Simulation summary

RPBE//rev-vdW-DF2 run on dissociation of adsorbed Ni(CO)₄ into adsorbed Ni(CO)₃ and CO on the Si-terminated NiSi₂(111) surface precovered with 15.6 silicon atoms per nm², 1.15 nm² cell (remark: this method puts whole depositions too far uphill) finished: ΔE_rxn (species adsorbed separately) = 0.35 eV
rev-vdW-DF2 on r²SCAN+rVV10 geometries run on a-Ta₃N₅, reaction Ta-N + NH3 → Ta-NH2 + H-N of one molecule with one Ta-N bond, at one 2.06 Å bond picked as typical, with the attacked Ta bonded to 5 N, and the leaving N to 4 Ta at angles of 100°, 112° and 134° to the bond (remark: the same calculation in r2SCAN+rVV10 missed its lab check on reaction energies; a learned potential made the glass; other bonds change too; the search is unsure in glasses with a metal; the attacked bond doesn't fully break) finished: ΔE_rxn (vs. free molecule + empty glass, negative = favourable) = 1.55 eV
optB88-vdW//rev-vdW-DF2 run on the reaction Si3H8* → SiH3SiH2* + SiH3* on Si-terminated Mo3Si(110) precovered with 14.8 F per nm², 1.35 nm² cell (remark: not checked against measurements; the surface itself rearranges; the layer rearranges into a lower form than its reference; it may split as it lands; the layer rearranges into a higher form than its reference, and a lower one may exist; the layer has a lower arrangement that the search missed; may include a further rebuilding of the surface) finished: ΔE_rxn (species adsorbed separately) = 0.12 eV
optB88-vdW//rev-vdW-DF2 run on the reaction H2O2* → 2 OH* on Ir(111) precovered with 2.9 CH2CHCH2 per nm², 1.03 nm² cell (remark: not checked against measurements) finished: ΔE_rxn (species adsorbed separately) = -2.62 eV
RPBE//rev-vdW-DF2 run on the reaction Al(CH3CH(CH2)CH3)F* → Al(CH3CH(CH2)CH3)* + F* on Al/Ru-terminated RuAl(110) (remark: this method puts whole depositions too far uphill) finished: ΔE_rxn (species adsorbed separately) = 0.39 eV
r²SCAN+rVV10 run on SnF₄(001) facet, ligand transfer F* + TiCl4 → Cl* + TiFCl3, which hands Cl to a top Sn atom (originally bonded to 6 F; already with 1 Cl in place of as many F), 1.65 nm² cell (remark: not checked against measurements; the product has a lower form) finished: energy of reaction between the separated reactants and the separated products = 1.44 eV, energy of the desorbed gaseous product relative to its adsorbed state = 1.23 eV
HSE06-D3(BJ)//r²SCAN+rVV10 run on MgF₂(110) facet, ligand transfer F* + AlCl(CH3)2 → CH3* + AlFCl(CH3), which hands CH3 to a top Mg atom (originally bonded to 5 F), 1.58 nm² cell (remark: not checked against measurements; the product has a lower form) finished: energy of reaction between the separated reactants and the separated products = 2.00 eV, energy of the desorbed gaseous product relative to its adsorbed state = 2.68 eV
optB88-vdW//rev-vdW-DF2 run on decomposition of surface-bound N₂O to surface-bound N₂ and oxygen adatom on Pt(111) (remark: not checked against measurements) finished: ΔE_rxn (species adsorbed separately) = -1.76 eV
rev-vdW-DF2 run on the reaction CH3NH* → CH3* + NH* on Al/Cu-terminated η2-CuAl(001) (axes b < c < a) (remark: not checked against measurements) finished: ΔE_rxn (species adsorbed separately) = -0.02 eV
HSE06-D3(BJ)//r²SCAN+rVV10 run on hydroxylated β-Ga2O3(010), with 5.8 terminal OH and 5.8 bridging OH per nm², etch step *Ga + *OH + HF(g) + NH3(g) → *Ga-F + H2O(g) + NH3(g) (HF turning OH into H2O, with NH3 as the proton's relay), 1.37 nm² cell (remark: not checked against measurements) finished: net energy change from isolated reactants to isolated products = 0.12 eV, net energy change from separated reactants to separated products at the best site located = -0.38 eV, reaction energy ΔEr (free reactants to adsorbed products, desorption excluded) = -1.91 eV
r²SCAN+rVV10 run on Ge(100)-(2×1), with one H on each dimer atom, etch step (*Ge)2GeBr2 + Br(g) → (*Ge)GeBr3 + *Ge• (Br• breaking the Ge-Ge back bond; once the site has reacted with 1 HBr), 1.28 nm² cell (remark: not checked against measurements; the path was followed in a higher electronic state; without the halogen atom's spin-orbit coupling) finished: reaction energy from the separated reactants to the product = -1.34 eV
r²SCAN+rVV10 run on a-Y₂O₃, reaction Y-O + H2 → Y-H + H-O of one molecule with one Y-O bond, at one 2.28 Å bond picked for a low product, with the attacked Y bonded to 6 O, and the leaving O to 4 Y at angles of 89°, 100° and 134° to the bond (remark: this method missed its lab check on reaction energies; a learned potential made the glass; other bonds change too; the search is unsure in glasses with a metal; the attacked bond doesn't fully break) finished: ΔE_rxn (vs. free molecule + empty glass, negative = favourable) = -0.11 eV
rev-vdW-DF2 run on the reaction Al(CH3CH(CH2)CH3)2(EtCp)* → Al(CH3CH(CH2)CH3)(EtCp)* + CH3CH(CH2)CH3* on Al-terminated Ni2Al3(10-11) (remark: this method puts whole depositions too far uphill; an adsorbate's ring lies on the surface, and has nearly left its metal) finished: ΔE_rxn (species adsorbed separately) = -0.45 eV
RPBE//rev-vdW-DF2 run on decomposition of surface-bound CHCCHCHO to surface-bound CHCHCCH and oxygen adatom on Rh(100) (remark: not checked against measurements) finished: ΔE_rxn (species adsorbed separately) = -0.03 eV
optB88-vdW//rev-vdW-DF2 run on SiBr₃I(ads) → SiBr₂I(ads) + Br(ads) on Si-terminated Mo₅Si₃(110) (remark: not checked against measurements) finished: ΔE_rxn (species adsorbed separately) = -1.82 eV
PBE0-D3(BJ) on r²SCAN+rVV10 geometries run on hydrogenated amorphous silicon carbonitride (SiCN:H) with 21% H (modelled as Si46N32C26H28), reaction Si-H + HCl → Si-Cl + H2 of one molecule with one Si-H bond, at one 1.49 Å bond picked as typical, with the attacked Si bonded to 1 H, 1 N and 2 C, and the leaving H to 1 Si (remark: the same calculation in r2SCAN+rVV10 missed its lab check on reaction energies; the glass is a bond-switching model; other bonds change too; this glass's gap and easiest reactions may be those of defects) finished: reaction energy E_rxn (w.r.t. the isolated molecule and bare glass, by-product outgassed, negative if downhill) = -0.96 eV